First-principles data

Within PBEsol on HSE06 geometries, Na on Hf's site in monoclinic HfO2 (space group P21/c) (charge -2, spin 1/2, about C1 symmetry, nucleus: Hf with 7 O at 2.05 to 2.23 Å, 3.16 Å from the atom with the most spin) (remark: this charge is never the stable one; the isotropic part lacks core polarization) is found to have an isotropic ¹⁷⁷Hf hyperfine coupling a of -5.10 MHz and an axial ¹⁷⁷Hf hyperfine coupling b (A∥ = a + 2b) of -0.18 MHz.